Calculated properties

Task: estimate the PBEsol result for InAlO<sub>3</sub> [R-3c].
Answer: volume 9.9 Å³/atom

Q: What does SevenNet-0 (machine-learned potential) give for Ta<sub>2</sub>Nb<sub>4</sub>C<sub>3</sub> [Cm] (remark: without LO-TO splitting)?
A: The highest zone-center phonon is 618 cm-1.

Task: estimate the PBEsol result for YSc<sub>2</sub>N<sub>3</sub> [I4/mmm] (-2.25% biaxial strain in the (110) plane, other dimensions held).
Answer: density of states within about 0.2 eV of the Fermi level 0.031 states/eV per atom, energy relative to the unstrained cell 20.99 meV/atom and mean in-plane stress, positive in tension -12.55 GPa

Q: What does Stillinger-Weber (force field) give for Cd3SSeTe [#8] (remark: without LO-TO splitting)?
A: The highest zone-center phonon is 352 cm-1.

Q: What does PET-OMat-S (machine-learned potential) give for B27 iron monoboride (-1% biaxial strain in the (001) plane)?
A: The energy relative to the unstrained cell is 2.245 meV/atom and the mean in-plane stress, positive in tension is -4.580 GPa.

Task: estimate the PBEsol+D3 result for NiAs-type beryllium selenide.
Answer: volume 14.2 Å³/atom

Task: estimate the PBE result for WMoAl10 [P312] (-1% uniaxial strain along [1-100]).
Answer: lattice constant a 4.878 Å, lattice constant c 8.899 Å, density 4.946 g/cm³, mean distance to the nearest neighbour 2.753 Å, shortest distance from Mo to its first shell of neighbours 2.749 Å and longest distance from Mo to its first shell of neighbours 2.835 Å

Task: estimate the CHGNet 0.3.0 (machine-learned potential) result for Sc2InN3 [P-3m1].
Answer: volume 12.0 Å³/atom

Q: What does SevenNet-l3i5 (machine-learned potential) give for ordered Ge<sub>0.375</sub>Si<sub>0.625</sub> [Amm2] (-0.8% uniaxial strain along [010])?
A: The energy relative to the unstrained cell is 0.489 meV/atom and the uniaxial stress, positive in tension is -0.907 GPa.

Task: estimate the PBEsol result for TaRu2Ag [Fm-3m] (at 10 GPa).
Answer: volume 14.5 Å³/atom

Task: estimate the mBJ result for PbHgSSe [R3m] (at 4 GPa).
Answer: calculated band gap 0.29 eV

Q: What does PBEsol+D3(BJ) give for Cs4PbCTe [R3m]?
A: The electron effective mass is 1.56 m_e.